Computed values

the reaction N2H4* → NH2NH* + H* on Rh(211) precovered with 1.7 (EtCp) per nm², 1.78 nm² cell / harmonic transition-state theory on optB88-vdW//rev-vdW-DF2 (remark: the same calculation in rev-vdW-DF2 missed its lab check on clean surfaces' barriers) / log₁₀ of the forward rate constant kf (s⁻¹) at 200 °C 7.7 / log₁₀ of the forward rate constant kf (s⁻¹) at 300 °C 8.7 / log₁₀ of the forward rate constant kf (s⁻¹) at 400 °C 9.4 / common logarithm of the rate constant of the back reaction in s⁻¹ per site, at 300 °C and unit coverages 4.0
subsurface interstitial N under the Al-terminated NiAl(100) surface, 1.5 N atoms/nm², most stable site up to 2.15 Å deep / rev-vdW-DF2 (remark: this method missed its lab check on pure metals) / energy difference ΔE with respect to N at the surface adsorption site 1.95 eV
amorphous In-Ga-Zn oxide (In:Ga:Zn = 1:1:2), O atom (bonded to 2 Ga and 1 Zn; 2.81 Å from the defect) at an O vacancy holding one H (charge +1; as H on metal; the missing O was bonded to 1 Ga and 2 Zn; nearest metals Ga at 1.9 Å, Zn at 1.9 Å, Zn at 2.5 Å, Ga at 3.3 Å and Zn at 3.4 Å) / r2SCAN (remark: not checked against measurements; a learned potential made the glass; without the cell's charged background, about 0.2 eV higher per unit of positive charge; with the core hole its sign may differ) / initial-state ΔBE(O 1s) vs. the O mean in the defect-free film 0.34 eV / initial-state ΔBE(O 1s) vs. the same atom without the defect 0.16 eV
a-InGaZnO₄, In atom (neighbours O at 2.14, 2.15, 2.16, 2.18, 2.19 and 2.20 Å; nearest metal Zn at 2.95 Å; 3.23 Å from the defect) at an O vacancy with one H 2.7 Å away (charge 0; as H on metal; the missing O was bonded to 1 In, 1 Ga and 1 Zn; the metals nearest to the vacant site are In at 2.0 Å, Zn at 2.1 Å, Zn at 2.3 Å, Zn at 3.1 Å and In at 3.2 Å) / r2SCAN (remark: not checked against measurements; a learned potential made the glass; the structure isn't a minimum in HSE06; it may ionize in a larger cell; this method's Ga and In couplings were 30 to 70% too small in two measured radicals; the isotropic part lacks core polarization; this form is never the stable one in HSE06) / isotropic hyperfine parameter a for In-115 117 MHz / smallest-magnitude eigenvalue of the In-115 hyperfine matrix 116 MHz / ¹¹⁵In hyperfine coupling tensor principal component (intermediate in magnitude) 117 MHz / ¹¹⁵In hyperfine interaction along the principal axis of strongest coupling 119 MHz
β-Si₃N₄(0001) with surface group densities of 6.0 nm⁻² for NH₂ and 6.0 nm⁻² for NH, etch step (*N)2GeF2 + HF(g) + H2O(g) → (*N)GeF3···*NH + H2O(g) (HF adding across the Ge-N back bond, with H2O as the proton's relay; once the site has reacted with 1 HF; Ge in place of the reacting Si atom; the site also has a dative bond to *NH2), 1.50 nm² supercell / transition-state theory on r²SCAN+rVV10 (remark: this method missed its lab check on barriers; a higher saddle may lie on the way) / log₁₀[k(25 °C)/s⁻¹] for reaction from the adsorbed complex -2.0 / log₁₀[k(250 °C)/s⁻¹] for reaction from the adsorbed complex 4.3 / log₁₀[k(600 °C)/s⁻¹] for reaction from the adsorbed complex 7.6
α-cristobalite SiO2(101) with 4.9 single silanols per nm², those unreacted O-H bonds that were held in place (4 per cell) around the step Hf-O-H* + SiCl4 → Hf-O-SiCl3* + HCl (earlier: HfCl4 binds at O-H and loses Cl as HCl, then H2O replaces the grafted group's Cl with OH, releasing HCl (three times)), 1.6 nm² cell / finite-field PBEsol (remark: not checked against measurements; another conformer than in r2SCAN+rVV10; each bond is taken as a local mode) / total stretching-mode intensity IIR before the reaction step (surface-normal field) 32 km/mol
amorphous In-Ga-Zn oxide (In:Ga:Zn = 3:2:1), Zn atom (bonded to 5 O; 3.55 Å from the defect) at an O vacancy (charge 0; the missing O was bonded to 1 In and 2 Ga; nearest metals Ga at 1.5 Å, Ga at 1.7 Å, In at 2.7 Å, Ga at 3.3 Å and Zn at 3.6 Å) / LAK on r²SCAN geometries (remark: such values missed their lab check; a learned potential made the glass) / ⁶⁷Zn NMR quadrupolar coupling parameter C_Q 25.9 MHz
HfSiO₄ (I4₁/amd), pair made of an aluminum-for-silicon substitution and an interstitial hydrogen atom, q = 0 / r2SCAN / q_Bader(Hf) for one atom 2.7 Å from the defect center 2.73 e / q_Bader(O) for one atom 2.9 Å from the defect center -1.48 e / q_Bader(Si) for one atom 2.9 Å from the defect center 3.18 e / q_Bader(Hf) for one atom 3.0 Å from the defect center 2.72 e / q_Bader(O) for one atom 3.3 Å from the defect center -1.49 e / q_Bader(O) for one atom 3.4 Å from the defect center -1.49 e